Simulation summary

hexagonal MoN2 (molybdenum dinitride) in P-6m2, (0001) plane strained biaxially by +2.25% by r2SCAN meta-GGA => εzz (z normal to the (0001) plane) -0.819 %
trigonal TiVRuC in P-3m1 by optB88-vdW => DOS within ~0.2 eV of EF 0.709 states/eV per atom
cubic NaAg2AlF6 in Fm-3m by DFT (PBEsol) => electron effective mass 0.46 m_0
tetragonal TaVSi2P2 in P4mm by HSE06 hybrid DFT => DOS within ~0.2 eV of EF 0.153 states/eV per atom
Zr3In2Al in P4/mmm by HSEsol => DOS within ~0.2 eV of EF 0.506 states/eV per atom
trigonal YPd2AlGa2 in P-3m1 by optB88-vdW => heat of formation -0.75 eV/atom
tetragonal Na2HgSnSe4 in I-4 by r2SCAN meta-GGA => electron effective mass 0.24 m_0
Rb2LiIrCl6 in I4/m by rMS-RPBEl (remark: doubtful) => heat of formation -1.23 eV/atom
trigonal Cd2BeSeTe2 in P3m1 by DFT (PBEsol) => lowest zone-centre optic mode frequency (negative when imaginary) 26.54 cm-1, mean κ_lat (T = 300 K) 4.095 W m-1 K-1, lattice thermal conductivity κ⊥ (normal to c) at 300 K 4.403 W m-1 K-1, direction-averaged lattice contribution to the thermal conductivity at 300 K with every element isotopically pure 4.192 W m-1 K-1
orthorhombic GaBAsSb in Pmm2 by OFR2 => DOS within ~0.2 eV of EF 0.033 states/eV per atom
tetragonal AuAlTe2 in I-42d by MS2 (remark: doubtful: it includes the strain energy of another functional's geometry) => heat of formation -0.30 eV/atom
L10 manganese aluminum, +1% uniaxial deformation along [100], cell otherwise fixed by HSE06 hybrid DFT => DOS within ~0.2 eV of EF 0.345 states/eV per atom, spin polarization near EF -42.61 %, maximum atom-resolved spin moment 3.940 Bohr magnetons; vs measured: unstrained MnAl (τ, P4/mmm): ordered moment 1.94 μB (for Mn)
orthorhombic Mg2PtPd in Cmmm by DFT (PBEsol) => DOS within ~0.2 eV of EF 0.218 states/eV per atom, mean magnitude of the group velocity on the Fermi surface 10.42 10⁵ m/s, isotropic shear modulus μ (Hill approximation) 53.42 GPa, Hill-averaged Young's modulus 139.8 GPa, Drude ħω_p (rms average over x, y and z) 6.714 eV, ⟨ρλ⟩ (orientational average) 12.48 10⁻¹⁶ Ω m²
monoclinic La2AsTe in C2/m by r2SCAN meta-GGA => DOS within ~0.4 eV of EF 0.430 states/eV per atom
rhombohedral MnRu2Ga in R-3m by DFT (PBEsol) => DOS within ~0.4 eV of EF 0.462 states/eV per atom, maximum atom-resolved spin moment 2.524 Bohr magnetons
monoclinic Bi2TlO4F in C2/m by rev-vdW-DF2 => theoretical band gap 1.62 eV